When a (11-20)-cut slab of LiPd (approx. thickness 10 Å, Ag instead of the outermost Li) is calculated with GGA-PBEsol, the work function is 4.55 eV.

We ran GGA-PBEsol on ordered RuGe0.25Si0.75 (R3, #146) and found that its calculated largest eigenvalue gap in the neighborhood of the Fermi level is 0.209 eV and its calculated energy gap between occupied and unoccupied states is 0.209 eV.

We ran GGA-PBEsol on a neutral N self-interstitial in WN (P6_3/mmc, #194) (periodic cell with 32 atoms) and found that its max. displacement of host atoms is 0.663 Å.

We ran GGA-PBE on a neutral S vacancy (4-fold site) in Co9S8 (I4/mmm) (34-atom cell) and found that its mean density of states in a window of roughly ±0.4 eV centred on E_F is 0.693 states/eV per atom, its spin polarization P close to the Fermi level is -18.08 %, its net spin magnetic moment per cell is 4.522 μB and its maximum site-projected spin moment is 1.207 μB.